wurtzite GaN in P63mc, N on Ga's site, charge -2, spin 1, about C1 symmetry, nucleus: N with 1 N at 1.27 Å and 1 Ga at 1.91 Å, part of the defect and with the most spin by HSE06 (remark: the state is in doubt; the ground state is unsure) => smallest-magnitude principal value of the ¹⁴N hyperfine tensor 5.09 MHz, ¹⁴N A-tensor eigenvalue of intermediate magnitude 40.0 MHz, principal ¹⁴N hyperfine coupling constant of largest magnitude 59.8 MHz, core contribution to A_iso(¹⁴N) -28.4 MHz
aluminum nitride, germanium–vacancy defect pair (Ge_Al–V_N), charge -3, spin 1/2, about Cs symmetry, nucleus: N with 4 Al at 1.80 to 2.14 Å, 3.0 Å from the atom with the most spin by HSE06 => smallest-magnitude principal value of the ¹⁴N hyperfine tensor 3.84 MHz, ¹⁴N A-tensor eigenvalue of intermediate magnitude 3.85 MHz, principal ¹⁴N hyperfine coupling constant of largest magnitude 7.09 MHz, core contribution to A_iso(¹⁴N) -0.92 MHz
h-boron nitride, magnesium–vacancy defect pair (Mg_B–V_N), at the measured lattice, charge +1, spin 1/2, about Cs symmetry, nucleus: N with 2 B at 1.42 Å and 1 Mg at 1.98 Å, with the most spin, mean of 2 alike by HSE06 => smallest-magnitude principal value of the ¹⁴N hyperfine tensor 22.5 MHz, ¹⁴N A-tensor eigenvalue of intermediate magnitude 24.0 MHz, principal ¹⁴N hyperfine coupling constant of largest magnitude 86.9 MHz, core contribution to A_iso(¹⁴N) -20.8 MHz